formula	symmetry	method	remark	formation enthalpy [eV/atom]
K2TlInBr4	#10	MACE-MPA-0 (machine-learned potential)	-	-1.4
Zn5S3Te2	I-4m2	revTPSS	doubtful: it includes the strain energy of another functional's geometry	-0.5
Mg4Pt3AuGa2	#5	r²SCAN+SOC	-	-0.7
Sc2CdIn	#225	DFT-PBEsol	-	-0.4
YTa2Si2C	#123	SevenNet-l3i5 (machine-learned potential)	-	-0.6
TaW3	#123	DFT-r2SCAN	-	-0.1
LaMnSi	#129	DFT (LDA)	doubtful: it includes the strain energy of another functional's geometry	-0.5
Cd2Hg2SSe2Te	#38	WC	doubtful: it includes the strain energy of another functional's geometry	-0.3
Ta4TiVN6	#174	MACE-MPA-0 (machine-learned potential)	-	-1.1
Na2InSbI6	#146	DFT-r2SCAN	-	-1.0
Cs2RuBr5Cl	#107	DFT (LDA)	doubtful: it includes the strain energy of another functional's geometry	-1.3
ZrTiZn	P4/nmm	r²SCAN-L	-	-0.2
Ca2AsI	R-3m	PET-OMAD-S (machine-learned potential)	-	-1.5
Be3CdSe2Te2	C2	DFT (LDA)	doubtful: it includes the strain energy of another functional's geometry	-0.5
BaCd2AgSi	I4mm	DFT (LDA)	-	-0.3
MoRhAl	I4mm	r²SCAN-L	-	-0.5